Calculated properties

## rutile SnO2 in P42/mnm, Sc on Sn's site, net spin 2 μB at charge +1 and 1 μB at charge 0
DD-r²SCAN results
ΔQ in the one-dimensional configuration coordinate diagram (+1/0): 3.22 amu^½ Å
maximum atomic displacement between charge states +1 and 0: 0.18 Å

## gaseous ReO2Cl, name: chlorodioxorhenium
binary-encounter-Bethe (BEB) theory on G0W0 levels//ωB97X-D3(BJ) results
remark: not checked against measurements
total electron impact ionisation cross-section at 10 eV: 0.0344 Å²
total electron impact ionisation cross-section at 12 eV: 0.282 Å²
total electron impact ionisation cross-section at 15 eV: 1.11 Å²
total electron impact ionisation cross-section at 20 eV: 3.49 Å²
total electron impact ionisation cross-section at 30 eV: 6.82 Å²
total electron impact ionisation cross-section at 50 eV: 9.79 Å²

## OH-terminated α-cristobalite SiO₂(101) with 4.9 OH nm⁻² as single silanols, reaction Zn-O-H* + TiCl4 → Zn-O-TiCl3* + HCl (next cycle's ligand exchange; following O-H* + ZnMe2 → O-ZnMe* + CH4 and then O-ZnMe* + H2O → O-Zn(OH)* + CH4; the grafted Zn is bonded to one O and one OH of the surface), 1.63 nm² cell
r²SCAN+rVV10 results
remark: other bonds change too
TS bond length of the new H-Cl bond: 1.78 Å
TS bond length of the new Ti-O bond: 1.89 Å
saddle-point distance R(O···H) of the bond broken in the reaction: 1.05 Å
saddle-point distance R(Ti···Cl) of the bond broken in the reaction: 3.37 Å

## F-43m CdTe containing 9.0×10²⁰ cm⁻³ of N_Te defects (6.25% of Te sites), periodic array of neutral dopants, at the undoped r2SCAN+rVV10 lattice, no spin-orbit coupling
TASK on r²SCAN geometries results
remark: not checked against measurements
Fermi-surface band velocity as a fraction of the undoped band's, corrected for folding by the dopant superlattice: 0.91
spectral weight of the unfolded band at the Fermi surface: 91 %
N-derived fraction of the band at the Fermi level E_F: 3.7 %
replaced-atom character of the undoped band at the Fermi surface: 5.2 %

## In₂O₃(111) (bixbyite, fluorinated, bridging F at 3.4 nm⁻²), F atom (bonded to 3 In of the surface) of reacted MoF6 (split into F5MoO (with O from the slab, on In) and F (on In)), coverage 0.56 per nm²
r²SCAN+rVV10 results
remark: other products may be lower
length of the shortest bond from fluorine to surface indium: 2.17 Å
largest F(adsorbate)–In(surface) bond distance: 2.35 Å
Δz above the uppermost heavy atom of the adsorbate-free surface: -1.2 Å

## lone scandium atom on a free-standing one-layer 1H-WS₂ membrane with a top-side S vacancy dimer
HSE06+rVV10 on r²SCAN+rVV10 geometries results
remark: the same calculation in r2SCAN+rVV10 missed its lab check
binding energy at the most stable site, relative to the free atom (positive = bound): 4.88 eV
saddle-point energy for permeation relative to the free atom: 0.47 eV
energy at the most stable site relative to an adatom on the pristine sheet: -3.45 eV
energy of the penetration transition state referenced to the adatom on the pristine sheet: 1.90 eV

## amorphous In-Zn oxide (In:Zn = 5:1), O atom (bonded to 3 In and 1 Zn; 3.00 Å from the defect) (the lower in coupling of 2 such) at an O vacancy (charge +2; the missing O was bonded to 1 In and 2 Zn; nearest metals In at 2.2 Å, Zn at 2.3 Å, Zn at 2.5 Å, In at 3.2 Å and In at 3.7 Å)
DFT-r2SCAN results
remark: such values missed their lab check; a learned potential made the glass
electric quadrupole coupling constant C_Q of the O-17 nucleus: 1.85 MHz
EFG asymmetry parameter η: 0.50

## bare (010) face of beta-Ga₂O₃, surface Ga atom (bonded to 5 O; 1.7 Å below the adsorbate-free surface's top heavy atom) beside reacted AlMe2Cl (split into CH3AlCl (on Ga and O) and CH3 (on Ga)), coverage 0.73 per nm²
HSE06 ΔSCF on r²SCAN+rVV10 geometries results
remark: its lab check passed, but had no case like this; the surface is metastable, as it has a lower form; its calibration, in a metal, may not carry over; other products may be lower
binding energy E_b of the gallium 2p3/2 level with respect to the vacuum level of the surface without adsorbates (calibrated to one measured line): 1123.72 eV